DFT results

formula, symmetry, system, functional, remark, result
β-Ga2O3 (010) surface without adsorbates, -, "O atom (bonded to C; O-C 1.13 Å) of intact adsorbed Mo(CO)6, coverage 0.73 per nm²", r2SCAN on r2SCAN+rVV10 geometries, "the surface is metastable, as it has a lower form", Bader charge of O (ground state) -1.10 e
"chlorinated monoclinic HfO2(-111), with 2.3 terminal Cl and 6.9 bridging Cl per nm²", -, "O atom (bonded to H and C; donating an H bond to Cl) of intact adsorbed HCOOH, coverage 0.76 per nm²", r2SCAN on r2SCAN+rVV10 geometries, -, "Bader charge of O (ground state) -1.21 e; Bader charge of O (with the core hole, counting its charge) -0.72 e; adsorbate's gain of Bader electrons with the core hole (which overstates the charge transfer) 0.21"
Ir(111) surface with a 1/4 ML (2×2) oxygen overlayer in fcc hollow sites, -, "surface O atom (bonded to Ir, and to Mo of the adsorbate; 0.9 Å above the adsorbate-free surface's top heavy atom) beside reacted MoOCl4 (split into Cl3MoO (on Ir and O) and Cl (on Ir)), coverage 0.98 per nm²", r2SCAN on r2SCAN+rVV10 geometries, other products may be lower, "Bader charge of O (ground state) -0.85 e; Bader charge of O (with the core hole, counting its charge) -0.63 e"
hydroxylated monoclinic ZrO2 (-111) facet with 4.5 μ-OH groups per nm², -, "surface O atom (bonded to H and Zr, and to Cl of the adsorbate; 0.9 Å above the adsorbate-free surface's top heavy atom) beside intact adsorbed Cl2, coverage 0.75 per nm²", r2SCAN on r2SCAN+rVV10 geometries, "at best metastable, as a reacted form is lower; a bond of the surface opens; less sure, as electrons probably drifted into a level that the hole pulls down", "Bader charge of O (with the core hole, counting its charge) -0.75 e"
HfZrO4, Pc, "La on Zr's site next to N on O's site, polar orthorhombic phase, Hf and Zr in alternate (001) planes, charge 0, on the O site with 2 Zr at 2.04 to 2.16 Å and 1 Hf at 2.13 Å", r2SCAN, -, Bader charge of O (one atom 2.5 Å from the defect's centre) -1.31 e; Bader charge of O (one atom 2.6 Å from the defect's centre) -1.34 e; Bader charge of Zr (one atom 2.7 Å from the defect's centre) 2.61 e; Bader charge of O (one atom 2.7 Å from the defect's centre) -1.30 e; Bader charge of Hf (one atom 2.7 Å from the defect's centre) 2.58 e; Bader charge of O (one atom 2.8 Å from the defect's centre) -0.98 e
uncovered (111) face of platinum, -, "O atom (bonded to O, and to Pt of the surface) of intact adsorbed O2, coverage 0.94 per nm²", r2SCAN on r2SCAN+rVV10 geometries, -, "Bader charge of O (ground state) -0.31 e; Bader charge of O (with the core hole, counting its charge) -0.26 e; adsorbate's gain of Bader electrons with the core hole (which overstates the charge transfer) 0.86"
pristine AlN(10-10), -, "O atom (bonded to C, and to Al of the surface; O-C 1.33 Å, O-surface Al 1.77 Å; one of 2 alike) of intact adsorbed W(CO)6, coverage 1.08 per nm²", r2SCAN on r2SCAN+rVV10 geometries, "at best metastable, as a reacted form is lower; a bond of the surface opens", "Bader charge of O (ground state) -1.38 e; Bader charge of O (with the core hole, counting its charge) -0.81 e; adsorbate's gain of Bader electrons with the core hole (which overstates the charge transfer) 0.29; range of the initial-state O 1s shifts over the like atoms (highest less lowest) 0.32 eV"
hydroxylated α-Al2O3(0001) termination with 15.3 μ-OH/nm², -, "surface O atom (bonded to H and 2 Al, and to Al of the adsorbate; 0.1 Å above the adsorbate-free surface's top heavy atom) beside the adsorbed product of the step (O)2AlMe* + H2O → (O)2Al(OH)* + CH4 (earlier: AlMe3 monomer binds at O-H and loses Me as CH4, then the grafted group loses Me as CH4 to another O-H), coverage 0.73 per nm²", r2SCAN on r2SCAN+rVV10 geometries, the product may have lower forms, "Bader charge of O (ground state) -1.50 e; Bader charge of O (with the core hole, counting its charge) -0.97 e"
rhombohedral LaAlO3, R-3c, "Mg_Al–V_O center, charge -1", r2SCAN, the vacancy's electrons may be shared out unevenly, Bader charge of O (mean over 2 atoms 3.3 Å from the defect's centre) -1.58 e; Bader charge of O (mean over 2 atoms 3.5 Å from the defect's centre) -1.57 e; Bader charge of La (one atom 3.9 Å from the defect's centre) 2.14 e
α-quartz SiO2(0001) with 9.7 geminal silanols per nm², -, "surface O atom (bonded to H and Si, and to Si of the adsorbate; donating an H bond to O; 0.1 Å below the adsorbate-free surface's top heavy atom) beside intact adsorbed SiH2, coverage 0.70 per nm²", r2SCAN on r2SCAN+rVV10 geometries, -, "Bader charge of O (ground state) -1.58 e; Bader charge of O (with the core hole, counting its charge) -0.95 e"
clean Ge(100)-p(2×2) surface with asymmetric dimers, -, "O atom (bonded to Mo) of intact adsorbed MoOCl4, coverage 0.78 per nm²", r2SCAN on r2SCAN+rVV10 geometries, "at best metastable, as a reacted form is lower", Bader charge of O (ground state) -0.69 e
MgO, Fm-3m, "Al_Mg–V_Mg center, charge -1", r2SCAN, -, Bader charge of O (mean over 2 atoms 1.5 Å from the defect's centre) -1.66 e; Bader charge of O (mean over 2 atoms 2.5 Å from the defect's centre) -1.69 e; Bader charge of O (mean over 2 atoms 2.7 Å from the defect's centre) -1.64 e; Bader charge of Mg (mean over 2 atoms 3.2 Å from the defect's centre) 1.67 e; Bader charge of O (mean over 2 atoms 3.3 Å from the defect's centre) -1.68 e; Bader charge of O (mean over 2 atoms 3.4 Å from the defect's centre) -1.64 e
hexagonal La2O3, P-3m1, "F_O–Si_La center, charge 0, on the O site with 4 La at 2.37 to 2.45 Å, atom: O with 1 Si at 1.72 Å and 3 La at 2.51 to 2.75 Å, 1.7 Å from the defect", r2SCAN, -, Bader charge of O (ground state) -1.55 e; change in the Bader charge of O (from the perfect crystal) -0.19 e
"hydroxylated wurtzite ZnO(0001), with 5.6 bridging OH per nm²", -, "surface O atom (bonded to H and Zn, and to Zn of the adsorbate; 0.6 Å above the adsorbate-free surface's top heavy atom) beside the adsorbed product of the step O-H* + ZnMe2 → O-ZnMe* + CH4, coverage 0.92 per nm²", r2SCAN on r2SCAN+rVV10 geometries, the slab has an unscreened polarization field; the product may have lower forms, "Bader charge of O (ground state) -1.29 e; Bader charge of O (with the core hole, counting its charge) -0.80 e"
hydroxylated anatase TiO2(001) surface (4.7 terminal OH/nm²), -, "surface O atom (bonded to Ti, and to Si of the adsorbate; accepting an H bond from O; 0.1 Å above the adsorbate-free surface's top heavy atom) beside the adsorbed product of the step O-H* + SiH3(NiPr2) → O-SiH3* + HNiPr2, coverage 0.78 per nm²", r2SCAN on r2SCAN+rVV10 geometries, the real surface's full reconstruction is left out; the product may have lower forms, "Bader charge of O (ground state) -1.39 e; Bader charge of O (with the core hole, counting its charge) -0.84 e"
hydroxylated cubic bixbyite In2O3(111) (3.4 bridging OH/nm²), -, "O atom (in C2H6GaO; bonded to H and Ga; accepting an H bond from O) of the adsorbed product of the step O-GaEt2* + H2O → O-GaEt(OH)* + C2H6 (earlier: GaEt3 binds at O-H and loses Et as C2H6), coverage 0.56 per nm²", r2SCAN on r2SCAN+rVV10 geometries, the product may have lower forms, "Bader charge of O (ground state) -1.33 e; Bader charge of O (with the core hole, counting its charge) -0.80 e; adsorbate's gain of Bader electrons with the core hole (which overstates the charge transfer) 0.18"
alpha-quartz GeO2, -, "Y_Ge–H_i center, charge 0", r2SCAN, -, "Bader charge of O (one atom 1.1 Å from the defect's centre) -1.31 e; Bader charge of O (one atom 2.2 Å from the defect's centre) -1.29 e; Bader charge of Ge (one atom 2.7 Å from the defect's centre) 2.51 e; Bader charge of O (one atom 2.8 Å from the defect's centre) -1.31 e; Bader charge of O (mean over 2 atoms 3.1 Å from the defect's centre, the lower in value of 2 sorts there) -1.29 e; Bader charge of O (one atom 3.1 Å from the defect's centre, the higher in value of 2 sorts there) -1.25 e"
bare W(110), -, "O atom (bonded to 3 W of the surface) of the adsorbed product of the step OH* → O* + H* (earlier: OH is adsorbed alone), coverage 0.88 per nm²", r2SCAN on r2SCAN+rVV10 geometries, the product may have lower forms, "Bader charge of O (ground state) -1.15 e; Bader charge of O (with the core hole, counting its charge) -0.78 e; adsorbate's gain of Bader electrons with the core hole (which overstates the charge transfer) 0.63"
HfSiO4, I41/amd, "Ti on Hf's site next to a vacancy of O, charge 0, atom: O with 1 Si at 1.66 Å, 1 Ti at 2.06 Å and 1 Hf at 2.22 Å, 2.1 Å from the defect", r2SCAN, the vacancy's electrons may be shared out unevenly, Bader charge of O (ground state) -1.46 e; change in the Bader charge of O (from the perfect crystal) 0.02 e
MoSi2, I4/mmm, "cleavage through a sheet of interstitial O in the (001) plane, C11b structure, 2.44 O per nm² or 1 per 4 primitive cells of the plane, neutral cell, cut between atomic planes 1.33 Å apart, with Si outermost on both sides, with O in the crystal before cleaving", r2SCAN, -, Bader charge of O -1.66 e; shortest O-Si distance 1.78 Å; expansion normal to the sheet 0.15 Å